Calculated properties

- AsCaMgPSr (Cmc21): r2SCAN+rVV10 hole effective mass along [001] 0.22 m_0, b-axis hole effective mass 0.88 m_0, hole effective mass along the a axis 1.4 m_0
- Cs2F12PbV3 (C2/m): r2SCAN+U effective density of states in the valence band at 300 K 2.9e+20 cm^-3, spacing between the uppermost valence band and the next one of like spin 0.10 eV
- Zr4SnGeC2 (P-6m2): r2SCAN color coordinate L* 76, CIELAB a* (+ red, − green) 0.00, CIE b* 0.00, C*ab 0.00
- Br6NaRb2Rh (P-3m1): r2SCAN with spin–orbit coupling spin splitting ΔEVB 0.00 meV, coefficient α of the SOC-induced valence-band spin splitting 0.00 eV Å, conduction-band spin splitting Δc 0.00 meV, conduction-band spin-splitting coefficient α 0.00 eV Å
- Cd2O8Pd3 (R-3m): r2SCAN electron effective mass mn* (density of states) 3.8 m_0, effective density of states in the conduction band at 300 K 1.9e+20 cm^-3, gap to the next-higher conduction band 0.27 eV, effective hole mass 3.0 m_0, mdh* 5.1 m_0, effective density of states in the valence band at 300 K 2.9e+20 cm^-3
- Li4N2Ra (I41/amd): HSE06 calculated Eg^dir 1.44 eV, calculated band-gap energy (incl. SOC) 1.01 eV, calculated spin-orbit-corrected direct band-gap energy 1.39 eV
- Au2NpSi2 (I4/mmm): r2SCAN 400–700 nm absorption cross section per volume of a sphere in water in the small-particle limit 14 μm²/μm³, 700–1350 nm absorption cross section per volume of a sphere in water in the small-particle limit 5.4 μm²/μm³
- H6OsTh (R-3m): r2SCAN unsigned quadrupole coupling constant (QCC) of H 0.077 MHz, highest H NQR frequency 0.065 MHz
- GaMo3Te3 (P63/m): r2SCAN+rVV10 gallium 4s density of states at the Fermi energy per eV per gallium atom 0.001, gallium 4p density of states at the Fermi energy per eV per gallium atom 0.025, molybdenum 4d density of states at the Fermi energy per eV per molybdenum atom 0.13, tellurium 5s density of states at the Fermi energy per eV per tellurium atom 0.002, tellurium 5p density of states at the Fermi energy per eV per tellurium atom 0.024
- K2HgO2 (I4/mmm): r2SCAN Bader partial charge averaged over K sites 0.83 e, Bader partial charge averaged over Hg sites 0.65 e, Bader partial charge averaged over O sites -1.15 e
- MgNiAu2 (P4/mmm): r2SCAN density of electronic states at εF 0.24 per eV per atom
- Au3Cu2Pd4 (C2/m): r2SCAN ρλ product along the least favorable axis 14.2 ×10⁻¹⁶ Ω m²
- ZnNiGaO4 (C2/c): r2SCAN+U shifted to the HSE06 gap calculated absorption onset energy minus bandgap 0.31 eV, direct optical absorption onset E_onset at 10 μm⁻¹ 2.35 eV, direct-transition absorption coefficient α(589 nm) 0.00 per μm, ideal solar cell efficiency for a 0.5 μm thick absorber with direct absorption only 15.1 %
- Mn2RuSi (F-43m): r2SCAN largest sphere-integrated spin magnetic moment 3.38 μB
- K2S6TiU (Cm): r2SCAN K 3p orbital occupancy per atom 6.0, band center ε_3p − E_VBM of occupied K states -13.29 eV, U 6d orbital occupancy per atom 3.0, U 5f orbital occupancy per atom 2.8, band center ε_5f − E_VBM of occupied U states -1.82 eV, Ti 3d orbital occupancy per atom 2.6
- Sr3RuN3 (Cmcm): r2SCAN hydrostatic pressure coefficient of the energy gap -17.3 meV/GPa, calculated change in band gap per unit volumetric strain 1.36 eV, calculated rate of change of the minimum vertical gap with the natural logarithm of volume 1.24 eV, d ln μ/d ln V of the magnetic moment μ 0.50, bulk modulus B 78.8 GPa